Simulation summary

According to optB86b-vdW, a sheet of Sn4SSe7 (remark: doubtful) has an ionization potential of 6.16 eV.

According to PBEsol+DMFT, V2MoSe6 (C2/m) has a largest lasting moment of a d shell in the paramagnet of 0.199 μB, a largest instantaneous moment of a d shell of 1.824 μB and a mass enhancement of the quasiparticles of 1.192.

According to PBEsol+DMFT, MnGeO3 (Cmcm) (remark: not the ground state) has a largest lasting moment of a d shell in the paramagnet of 4.852 μB and a largest instantaneous moment of a d shell of 4.867 μB.

At the GGA-PBEsol level, a neutral Hg-on-Mn antisite in HgMnO3 (R-3) (40-atom cell) shows a net spin moment of the cell of 2.97 μB and a largest spin moment on one atom of 2.235 μB.

According to vdW-DF-cx, a Sn-for-W substitution in D019 WIr₃ (1 out of 6) has a density of states within about 0.4 eV of the Fermi level of 0.492 states/eV per atom.

According to HSE, the (001) surface of La3Co (Pnma) (13.0 Å film) has a density of states within about 0.2 eV of the Fermi level of 0.912 states/eV per atom.

At the TASK level, Sr₂NH(101̄0) (R3̄m, No. 166) (5.4 Å thick film) shows an electron affinity of 0.68 eV.

According to r²SCAN, Al₂PAs (P6̄m2, No. 187) has an energy of formation of -0.37 eV per atom.